Computed values

* trigonal BaLa2Se3 [P-3m1, no. 164], (10-10)-oriented surface, 15.0 Å film: PBEsol work function Φ 3.3 eV
* tetragonal PdNi4Cu4 [I4/mmm, no. 139], (001)-oriented surface, 3.5 Å film: r2SCAN E_surf 2.0 J m⁻²
* orthorhombic MgCdZnSe3 [Imm2, no. 44], substitutional Ga on the Zn site (Ga_Zn), 1 in 5: r2SCAN lattice constant a 4.199 Å, lattice parameter b 4.201 Å, c lattice constant 17.85 Å, average bond length at the dopant site (4 nearest neighbors) 2.582 Å, atomic volume change ΔΩ/Ω0 1.466 %
* AlB2-type yttrium diboride, substitutional Na on the Y site (Na_Y), 1 in 8: rev-vdW-DF2 (remark: doubtful: it includes the strain energy of another functional's geometry) energy of substitution 3.2 eV
* rhombohedral InGa3Al3P7 [R3m, no. 160], neutral Ga vacancy (V_Ga) (site 2 of 3), 42-atom cell: r2SCAN (remark: doubtful) net spin magnetic moment per cell 1 Bohr magnetons
* Fe3Ni20B6 [Fm-3m], neutral Ni vacancy (3-fold site), 29-atom cell, from the pure elements: r2SCAN E_form 1.8 eV
* hexagonal CsH (cesium hydride) [P63/mmc, no. 194], neutral H vacancy (V_H), 36-atom cell: DD-r²SCANH calculated maximum bandgap in the neighbourhood of the Fermi energy 2.383 eV, calculated E_LUMO − E_HOMO 2.021 eV, net spin magnetic moment per cell 1 Bohr magnetons, maximum atom-resolved spin moment 0.015 Bohr magnetons [lab value: CsH (Fm-3m): band gap = 4.4 eV (at zero pressure)]
* cubic MnFe15 [Pm-3m, no. 221], neutral Fe vacancy (V_Fe) (site 1 of 4), 32-atom cell, Fe-rich: MS-B86bl (remark: doubtful: it includes the strain energy of another functional's geometry) E_form 2.7 eV
* La2ReO5 [I4/m]: HSE06 calculated Eg 2.1 eV
* rhombohedral SrSi2 (strontium disilicide) [R-3m, no. 166]: HSE06 density of states within about 0.4 eV of the Fermi energy 0.114 states/eV per atom
* rhombohedral CaIrGaAl [R3m, no. 160], (11-20)-oriented surface, 4.3 Å film: HSE06 density of states within about 0.2 eV of the Fermi energy 0.423 states/eV per atom
* alpha-CsReO4 [I41/amd]: TPSS (remark: doubtful: it includes the strain energy of another functional's geometry) heat of formation -1.8 eV/atom [lab value: CsReO4 (Pnma): formation enthalpy = -1.859 eV/atom (298 K)]
* hexagonal CaPt3B [P-6m2, no. 187]: r²SCAN+SOC density of states within about 0.4 eV of the Fermi energy 0.217 states/eV per atom
* Nb2Se3, Ta substituting for Nb (site 1 of 2) in a sheet, 1 in 14: optB88-vdW (remark: doubtful) work function Φ 5.3 eV
* tetragonal Rb2RuCl5Br [I4mm, no. 107], (100)-oriented surface, 3.5 Å film: r2SCAN mean nearest-neighbour (NN) spacing 2.574 Å, distance between the top and bottom atomic planes of the slab 3.322 Å, min. internuclear distance 2.342 Å
* Co2TiO4 [Imma], Zr substituting for Ti, 1 in 4: r2SCAN (remark: not the ground state) calculated maximum bandgap in the neighbourhood of the Fermi energy 0.681 eV, calculated E_LUMO − E_HOMO 0.681 eV